The $\mathrm{Zn_{Al}}$ defect in cubic Al$_{8}$As$_{7}$Sb (F$\bar{4}$3m) (an ordered alloy, on the 16e site with 3 As + 1 Sb neighbours at a mean 2.49 Å, in the growth that favours it most, with chemical potentials relative to the elements of 0 eV for Zn and -0.4 eV for Al) was studied in r2SCAN with HSE06 band edges (remark: not checked against measurements), where its formation energy with Fermi level at valence band top (charge 0) equals 0.88 eV, its formation energy with Fermi level at valence band top (charge -1) equals 1.32 eV and its formation energy with Fermi level in mid gap equals 0.50 eV.

Within ωB97X-D3(BJ), the transition state of the gas-phase protolysis MnCp2 + HCl → MnCpCl + CpH (sextet path) is found to have a H-C distance (forming bond) of 1.90 Å and a H-C Mayer bond order (forming bond) of 0.12.

Al on Si's site next to F on C's site in 4H-SiC (P63mc) (4H polytype, charge +1, spin 1/2, on the hexagonal site of Si and the quasi-cubic site of C, about Cs symmetry, nucleus: C with 4 Si at 1.83 to 1.90 Å, 1.83 Å from the atom with the most spin, mean of 2 alike) was studied in HSE06 (remark: this charge is never the stable one), where its principal ¹³C hyperfine value (smallest in size) equals 4.07 MHz, its principal ¹³C hyperfine value (middle in size) equals 4.41 MHz, its principal ¹³C hyperfine value (largest in size) equals 11.9 MHz and its core-polarization part of the isotropic ¹³C hyperfine coupling equals -1.68 MHz.

Within HSE06 on r2SCAN+rVV10 geometries, vacancy-compensated Ti-doped rocksalt ZnO (Ti on 4.17% and vacancies on 4.17% of all cation sites) (stress-free, one quasi-random Zn44Ti2O48 cell) (remark: this method missed its lab check) is found to have a theoretical band gap (counting any defect levels) of 2.94 eV.

Within TASK on r2SCAN geometries, rutile GeO2 (P42/mnm) with Sb on 6.25% of the Ge sites (2.2×10²¹ cm⁻³) (periodic array of neutral dopants, at the undoped r2SCAN lattice, no spin-orbit coupling) (remark: the same calculation in HSE06 missed its lab check) is found to have an optical effective mass along c (undoped host with as many electrons in rigid bands) of 0.505 m_e and an optical effective mass perpendicular to c (undoped host with as many electrons in rigid bands) of 0.595 m_e.

Within r2SCAN, $\mathrm{Si_{Y}}$-$\mathrm{V_{O}}$ in bixbyite yttrium oxide (charge -1, C1 symmetry, local vibrational mode: the highest of 2, an asymmetric O-Si-O stretch) is found to have a share of the mode's kinetic energy (on the defect's Si) of 0.32, a share of the mode's kinetic energy (on an O 1.73 Å from the defect's Si, the higher in share of 2 such) of 0.30, a share of the mode's kinetic energy (on an O 1.73 Å from the defect's Si, the lower in share of 2 such) of 0.25 and an angle of the motion from a ⟨110⟩ direction (for the defect's Si) of 3 degrees.

Within r2SCAN + transition-state theory, a-In-Zn-O (In:Zn = 2:1) containing an H_i defect (mean over samples) (remark: a learned potential made the glass; the activation energy is too high, to judge by measurements) is found to have a log10 of the defect's diffusivity in cm²/s (charge +1, at 100 °C) of -18.0, a log10 of the defect's diffusivity in cm²/s (charge +1, at 200 °C) of -14.5, a log10 of the defect's diffusivity in cm²/s (charge +1, at 300 °C) of -12.2 and a log10 of the defect's diffusivity in cm²/s (charge +1, at 400 °C) of -10.6.

An O atom (bonded to 4 In; 3.44 Å from the defect) at an O vacancy (charge 0; the missing O was bonded to 3 In and 2 Zn; nearest metals In at 1.5 Å, In at 2.3 Å, In at 2.4 Å, Zn at 2.4 Å and Zn at 2.5 Å) in amorphous InGaZnO_x (In/Ga/Zn molar ratio 4/1/1) was studied in HSE06 on r2SCAN geometries (remark: such values missed their lab check; a learned potential made the glass), where its quadrupole coupling C_Q of ¹⁷O equals 2.56 MHz.

the aqueous conversion of [Co(H3SiO4)(OH)(H2O)4]⁺ (octahedral, singlet, ligand bound by 1 O, protonated at O ×3) to [Co(H3SiO4)(OH)(H2O)4]⁺ (octahedral, quintet, ligand bound by 1 O, protonated at O ×3) (ligand, in any protonation state: silicate) was studied in ωB97M-V/SMD//B3LYP-D4 with no outer waters (remark: not checked against measurements), where its standard Gibbs energy change at 25 °C equals 6.8 kJ/mol.

An O atom (bonded to 3 Ga at 1.84 to 2.02 Å) in Ga$_{2}$O$_{3}$ in the amorphous state (defect-free, quenched sample 5) was studied in LAK on r2SCAN geometries (remark: such values missed their lab check; a learned potential made the glass), where its quadrupole coupling C_Q of ¹⁷O equals 5.48 MHz.

a single Ir-for-Zr substitution 4.3 Å under the terminating Si plane of ZrSi$_{2}$(021) (axes c < a < b) was studied in RPBE on rescaled rev-vdW-DF2 geometries (remark: the same calculation in rev-vdW-DF2 missed its lab check on pure metals), where its substitution energy (Ir taken from solid Ir, Zr returned to solid Zr) equals 2.75 eV and its segregation energy (from the like site 4.6 Å deep, negative if this site is favored) equals 0.13 eV.

Within G0W0@ωB97X-D3(BJ)//ωB97X-D3(BJ), gaseous GeMe2I (name: iododimethylgermanium) (remark: not checked against measurements) is found to have a binding energy of occupied level 1 (counted from the highest, with levels of like energy grouped) of 8.0 eV, a binding energy of occupied level 2 (counted from the highest, with levels of like energy grouped) of 9.5 eV, a binding energy of occupied level 3 (counted from the highest, with levels of like energy grouped) of 9.6 eV, a binding energy of occupied level 4 (counted from the highest, with levels of like energy grouped) of 9.9 eV, a binding energy of occupied level 5 (counted from the highest, with levels of like energy grouped) of 10.7 eV and a binding energy of occupied level 6 (counted from the highest, with levels of like energy grouped) of 11.1 eV.